low-density a-InGaZnO4 (ρ = 4.75 g/cm³), O atom (bonded to 2 In and 1 Ga; 2.79 Å from the defect) at an O vacancy holding two H (charge 0; as two H on metals; the missing O was bonded to 2 In and 1 Zn; nearest metals In at 2.1 Å, In at 2.5 Å, Zn at 2.5 Å, Zn at 2.6 Å and Zn at 3.7 Å)
functional: DFT (r2SCAN)
remark: such values missed their lab check; a learned potential made the glass
quadrupole coupling C_Q of ¹⁷O: 5.87 MHz
field-gradient asymmetry η: 0.76